Simulation summary

[r2SCAN+rVV10] Ga2Te2S in Cc, 300 K: median free path ℓ of the phonons that carry heat = 57 nm, median phonon group velocity (heat-carrying modes) = 1.6 km/s, median phonon lifetime (heat-carrying modes) = 33 ps
[r2SCAN+rVV10] MnThTe3 in Cmcm, at 300 K: median free path ℓ of the phonons that carry heat = 10 nm, median phonon group velocity (heat-carrying modes) = 1.7 km/s, median phonon lifetime (heat-carrying modes) = 6.2 ps
[DFT-r2SCAN] InIrSe3 in C2/m, at 300 K: median free path ℓ of the phonons that carry heat = 130 nm, median phonon group velocity (heat-carrying modes) = 2.1 km/s, median phonon lifetime (heat-carrying modes) = 56 ps
[r2SCAN+U] Ba4Mn3ScO12 in R-3m, 300 K: median free path ℓ of the phonons that carry heat = 36 nm, median phonon group velocity (heat-carrying modes) = 2.8 km/s, median phonon lifetime (heat-carrying modes) = 13 ps
[DFT-r2SCAN] SrTiSi3O9 in P-6c2, 600 K: median free path ℓ of the phonons that carry heat = 2.4 nm, median phonon group velocity (heat-carrying modes) = 2.9 km/s, median phonon lifetime (heat-carrying modes) = 1.1 ps
[DFT-r2SCAN] SnF4 in I41/a, at 600 K: median free path ℓ of the phonons that carry heat = 9.4 nm, median phonon group velocity (heat-carrying modes) = 2.3 km/s, median phonon lifetime (heat-carrying modes) = 3.7 ps
[r2SCAN+U] MnSnTeO6 in P-31c, 600 K: median free path ℓ of the phonons that carry heat = 19 nm, median phonon group velocity (heat-carrying modes) = 2.9 km/s, median phonon lifetime (heat-carrying modes) = 5.4 ps
[DFT-r2SCAN] Cd2UO5 in C2/c, 300 K: median free path ℓ of the phonons that carry heat = 3.6 nm, median phonon group velocity (heat-carrying modes) = 1.7 km/s, median phonon lifetime (heat-carrying modes) = 2.5 ps
[r2SCAN+rVV10] ordered WSe1.5S0.5 in P-6m2, 300 K: median free path ℓ of the phonons that carry heat = 230 nm, median phonon group velocity (heat-carrying modes) = 2.6 km/s, median phonon lifetime (heat-carrying modes) = 62 ps
[DFT-r2SCAN] YAlCO in P63mc, 300 K: median free path ℓ of the phonons that carry heat = 81 nm, median phonon group velocity (heat-carrying modes) = 4.4 km/s, median phonon lifetime (heat-carrying modes) = 15 ps
[DFT-r2SCAN] SrAl2(P2O7)2 in P-1, 600 K: median free path ℓ of the phonons that carry heat = 2.5 nm, median phonon group velocity (heat-carrying modes) = 2.6 km/s, median phonon lifetime (heat-carrying modes) = 1.1 ps
[r2SCAN+rVV10] ordered Sn0.75Ge0.25S in Pm, 300 K: median free path ℓ of the phonons that carry heat = 15 nm, median phonon group velocity (heat-carrying modes) = 1.6 km/s, median phonon lifetime (heat-carrying modes) = 8.5 ps
[DFT-r2SCAN] SrNiC2 in Amm2, at 300 K: median free path ℓ of the phonons that carry heat = 46 nm, median phonon group velocity (heat-carrying modes) = 3.2 km/s, median phonon lifetime (heat-carrying modes) = 15 ps
[DFT-r2SCAN] inverse spinel magnesium orthostannate in Imma, 600 K: median free path ℓ of the phonons that carry heat = 46 nm, median phonon group velocity (heat-carrying modes) = 3.9 km/s, median phonon lifetime (heat-carrying modes) = 11 ps
[r2SCAN+rVV10] zinc metaarsenite in P21/c, 300 K: median free path ℓ of the phonons that carry heat = 27 nm, median phonon group velocity (heat-carrying modes) = 1.9 km/s, median phonon lifetime (heat-carrying modes) = 14 ps
[DFT-r2SCAN] lanthanum ytterbium oxide perovskite, 300 K: median free path ℓ of the phonons that carry heat = 43 nm, median phonon group velocity (heat-carrying modes) = 2.6 km/s, median phonon lifetime (heat-carrying modes) = 14 ps
[DFT-r2SCAN] GaSi23 in Pm-3n, 600 K: median free path ℓ of the phonons that carry heat = 14 nm, median phonon group velocity (heat-carrying modes) = 4.1 km/s, median phonon lifetime (heat-carrying modes) = 3.4 ps
[r2SCAN+U] FeScTeO6 in P42nm, 300 K: median free path ℓ of the phonons that carry heat = 63 nm, median phonon group velocity (heat-carrying modes) = 3.9 km/s, median phonon lifetime (heat-carrying modes) = 14 ps
[r2SCAN+U] Ba2FeNbO6 in P63/mmc, at 300 K: median free path ℓ of the phonons that carry heat = 31 nm, median phonon group velocity (heat-carrying modes) = 3.0 km/s, median phonon lifetime (heat-carrying modes) = 8.0 ps
[DFT-r2SCAN] CaSbAsO6 in P-31c, 600 K: median free path ℓ of the phonons that carry heat = 17 nm, median phonon group velocity (heat-carrying modes) = 3.3 km/s, median phonon lifetime (heat-carrying modes) = 5.4 ps
[r2SCAN+U] MnF3 in C2/c, at 600 K: median free path ℓ of the phonons that carry heat = 3.7 nm, median phonon group velocity (heat-carrying modes) = 2.5 km/s, median phonon lifetime (heat-carrying modes) = 1.4 ps
[DFT-r2SCAN] LiTaO2 in P63/mmc, at 300 K: median free path ℓ of the phonons that carry heat = 41 nm, median phonon group velocity (heat-carrying modes) = 3.6 km/s, median phonon lifetime (heat-carrying modes) = 12 ps
[DFT-r2SCAN] Zn2SnGeP4 in I-4, at 600 K: median free path ℓ of the phonons that carry heat = 180 nm, median phonon group velocity (heat-carrying modes) = 2.9 km/s, median phonon lifetime (heat-carrying modes) = 52 ps
[r2SCAN+rVV10] BaSn2S3 in P21/m, 300 K: median free path ℓ of the phonons that carry heat = 28 nm, median phonon group velocity (heat-carrying modes) = 1.9 km/s, median phonon lifetime (heat-carrying modes) = 14 ps
[r2SCAN+U] TlCrP2O7 in P21/c, 300 K: median free path ℓ of the phonons that carry heat = 2.8 nm, median phonon group velocity (heat-carrying modes) = 1.7 km/s, median phonon lifetime (heat-carrying modes) = 1.5 ps
[DFT-r2SCAN] Al7C3N3 in P63mc, 600 K: median free path ℓ of the phonons that carry heat = 19 nm, median phonon group velocity (heat-carrying modes) = 5.1 km/s, median phonon lifetime (heat-carrying modes) = 3.8 ps
[DFT-r2SCAN] SrMg2FeH8 in P-3m1, 300 K: median free path ℓ of the phonons that carry heat = 33 nm, median phonon group velocity (heat-carrying modes) = 3.3 km/s, median phonon lifetime (heat-carrying modes) = 10 ps
[DFT-r2SCAN] KGa(SeO3)2 in Pnma, 600 K: median free path ℓ of the phonons that carry heat = 5.7 nm, median phonon group velocity (heat-carrying modes) = 2.4 km/s, median phonon lifetime (heat-carrying modes) = 2.1 ps
[DFT-r2SCAN] ordered Ba0.5Sr0.5F2 in I41/amd, 300 K: median free path ℓ of the phonons that carry heat = 40 nm, median phonon group velocity (heat-carrying modes) = 2.4 km/s, median phonon lifetime (heat-carrying modes) = 12 ps
[r2SCAN+U+rVV10] cobalt dioxide in C2/m, 300 K: median free path ℓ of the phonons that carry heat = 110 nm, median phonon group velocity (heat-carrying modes) = 5.2 km/s, median phonon lifetime (heat-carrying modes) = 17 ps
[DFT-r2SCAN] AcTiAsO2 in Cmcm, 300 K: median free path ℓ of the phonons that carry heat = 16 nm, median phonon group velocity (heat-carrying modes) = 2.6 km/s, median phonon lifetime (heat-carrying modes) = 6.9 ps
[r2SCAN+rVV10] palladium disulfide in C2/m, 600 K: median free path ℓ of the phonons that carry heat = 18 nm, median phonon group velocity (heat-carrying modes) = 2.6 km/s, median phonon lifetime (heat-carrying modes) = 5.6 ps